DFT results

Calculations on ZrNb2Sb (space group Cmcm) with DFT (r2SCAN) yield a bulk modulus of 146 GPa.
Calculations on NbNa2PN4 (space group I-4) with DFT (r2SCAN) yield a field gradient Vzz (N) of 2.86 ×10²¹ V/m², a field gradient's asymmetry (N) of 0.27, a quadrupole coupling size (N) of 1.41 MHz and a highest NQR line (N) of 1.15 MHz.
With r²SCAN+U+rVV10, we obtain for WLi2Br6 (space group R-3) a mean Bader charge (Li) of 0.91 e, a mean Bader charge (W) of 1.85 e and a mean Bader charge (Br) of -0.61 e.
Calculations on CaLa2ScSe4 (space group P2/m) with r²SCAN+rVV10 yield an interband ε2 (0.5 eV) of 30, an interband ε2 (0.75 eV) of 7.7, an interband ε2 (1 eV) of 2.9, an interband ε2 (1.25 eV) of 2.1, an interband ε2 (1.5 eV) of 2.1 and an interband ε2 (2 eV) of 2.0.
With r²SCAN+rVV10, we obtain for CaN2H6Cl2 (space group Imma) a nearest neighbours (N–H) of 1.02 Å, a nearest neighbours (Ca–N) of 2.47 Å and a nearest neighbours (H–Cl) of 2.53 Å.
Calculations on C4H10N2 (space group P21/c) with r²SCAN+rVV10 yield a distance to the next valence band of 0.00 eV.
With r²SCAN+rVV10, we obtain for C10H18Cu3N4O16P4 (space group P-1) an elastic constant (C11) of 48.6 GPa, an elastic constant (C12) of 34.9 GPa, an elastic constant (C13) of 38.0 GPa, an elastic constant (C22) of 121 GPa, an elastic constant (C23) of 40.4 GPa and an elastic constant (C33) of 103 GPa.
With DFT (r2SCAN), we obtain for AlGaMg (space group Pnma) an interband ε2 (0.5 eV) of 50, an interband ε2 (0.75 eV) of 42, an interband ε2 (1 eV) of 43, an interband ε2 (1.25 eV) of 48, an interband ε2 (1.5 eV) of 47 and an interband ε2 (2 eV) of 47.